1. β-Ga$_2$O$_3$:Tl (C2/m) with [Tl] = 3.2×10²¹ cm⁻³ (8.33% of the Ga sites), r2SCAN cell dimensions of the dopant-free crystal, periodic neutral dopants on 6-coordinate sites with O ligands, local point group m, spin-orbit effects excluded: r2SCAN (remark: the same calculation in HSE06 missed its lab check) calculated ΔE$_g$ on doping (host-like band edges) -0.283 eV
2. arsenic-doped Si$_3$Ge (P-4m2) containing 7.5×10²⁰ cm⁻³ of substitutional As_Ge (6.25% of that sublattice), ordered alloy phase, periodic dopants in the neutral charge state, undoped r2SCAN lattice vectors, spin-orbit effects omitted: TASK on r2SCAN geometries (remark: the same calculation in HSE06 missed its lab check) calculated ΔE$_g$ on doping (host-like band edges) -0.077 eV
3. 3C-SiC (F-43m) containing 3.0×10²¹ cm⁻³ of substitutional Al_Si (6.25% of the Si sublattice), periodically doped with neutral impurities, r2SCAN cell parameters from before doping, excluding SOC: r2SCAN (remark: the same calculation in HSE06 missed its lab check) calculated ΔE$_g$ on doping (host-like band edges) 0.000 eV
4. Si3Ge (P-4m2) with B on 2.08% of the Ge sites (2.5×10²⁰ cm⁻³), ordered alloy, periodic array of neutral dopants, at the undoped r2SCAN lattice, no spin-orbit coupling: TASK on r2SCAN geometries (remark: the same calculation in HSE06 missed its lab check) calculated ΔE$_g$ on doping (host-like band edges) -0.002 eV
5. ZnO (P63mc) with Ca on 2.78% of the Zn sites (1.2×10²¹ cm⁻³), periodic array of neutral dopants, at the undoped r2SCAN lattice, no spin-orbit coupling: LAK on r2SCAN geometries (remark: the same calculation in HSE06 missed its lab check) calculated ΔE$_g$ on doping (host-like band edges) 0.085 eV
6. aluminum-doped 3C-SiC (F-43m) with [Al_C] = 7.6×10²⁰ cm⁻³ (1.56% of that sublattice), periodically doped with neutral impurities, r2SCAN cell parameters from before doping, excluding SOC: TASK on r2SCAN geometries (remark: not checked against measurements) calculated ΔE$_g$ on doping (host-like band edges) 0.124 eV
7. 3C-SiC (F-43m) with B on 6.25% of the C sites (3.0×10²¹ cm⁻³), periodic array of neutral dopants, at the undoped r2SCAN lattice, no spin-orbit coupling: LAK on r2SCAN geometries (remark: the same calculation in HSE06 missed its lab check) calculated ΔE$_g$ on doping (host-like band edges) -0.346 eV
8. F-43m GaAs containing 6.9×10²⁰ cm⁻³ of C_As defects (3.12% of As sites), periodically doped with neutral impurities, r2SCAN cell parameters from before doping, excluding SOC: LAK on r2SCAN geometries (remark: the same calculation in HSE06 missed its lab check) calculated ΔE$_g$ on doping (host-like band edges) -0.208 eV
9. F-43m InAs containing 2.8×10²⁰ cm⁻³ of Zn_In defects (1.56% of In sites), periodic dopant array, charge state q = 0, cell fixed to the undoped r2SCAN+rVV10 lattice, no SOC: LAK on r2SCAN geometries (remark: the same calculation in HSE06 missed its lab check) calculated ΔE$_g$ on doping (host-like band edges) -0.009 eV
10. SiGe (F-43m) with Al on 3.7% of the Si sites (8.7×10²⁰ cm⁻³), ordered alloy, periodic array of neutral dopants, at the undoped r2SCAN lattice, no spin-orbit coupling: TASK on r2SCAN geometries (remark: the same calculation in HSE06 missed its lab check) calculated ΔE$_g$ on doping (host-like band edges) -0.068 eV
11. GaN (P63mc) with Sn on 1.39% of the Ga sites (6.1×10²⁰ cm⁻³), periodic array of neutral dopants, at the undoped r2SCAN lattice, no spin-orbit coupling: r2SCAN (remark: the same calculation in HSE06 missed its lab check) calculated ΔE$_g$ on doping (host-like band edges) -0.071 eV
12. R3m-phase InGaZnO$_4$ doped on the O site at F/(F + O) = 2.78 at.% (1.4×10²¹ F atoms/cm³), crystal with Ga and Zn in separate layers, periodic array of neutral dopants, site beside 1 Ga and 3 Zn, at the undoped r2SCAN lattice, site symmetry m, no spin-orbit coupling: HSE06 on r2SCAN geometries (remark: this method missed its lab check; another form is close in energy, and other methods may prefer it) calculated ΔE$_g$ on doping (host-like band edges) -0.101 eV
13. F-43m SiGe containing 7.3×10²⁰ cm⁻³ of Bi_Si defects (3.12% of Si sites), ordered alloy phase, periodic dopants in the neutral charge state, undoped r2SCAN lattice vectors, spin-orbit effects omitted: TASK on r2SCAN geometries (remark: the same calculation in HSE06 missed its lab check) calculated ΔE$_g$ on doping (host-like band edges) -0.086 eV
14. 2H-MoSe$_2$ (P63/mmc) with a substitutional Nb_Mo density of 5.0×10²⁰ cm⁻³ (3.12% of the Mo sublattice), layered bulk crystal, periodic neutral dopants, pristine r2SCAN+rVV10 cell, no SOC: r2SCAN on r2SCAN+rVV10 geometries (remark: the same calculation in HSE06 missed its lab check) calculated ΔE$_g$ on doping (host-like band edges) -0.026 eV
15. Si-doped SnO$_2$ (P42/mnm, 3.12% of Sn sites substituted, 8.6×10²⁰ cm⁻³), periodically doped with neutral impurities, r2SCAN cell parameters from before doping, excluding SOC: TASK on r2SCAN geometries (remark: the same calculation in HSE06 missed its lab check) calculated ΔE$_g$ on doping (host-like band edges) -0.170 eV
16. Ge (Fd-3m) with Sn on 3.12% of the Ge sites (1.4×10²¹ cm⁻³), periodic array of neutral dopants, at the undoped r2SCAN lattice, no spin-orbit coupling, conduction band edge taken at L: TASK on r2SCAN geometries (remark: the same calculation in HSE06 missed its lab check; other states lie between the host-like edges; the band edge that is followed isn't the host's outermost in this method) calculated ΔE$_g$ on doping (host-like band edges) -0.007 eV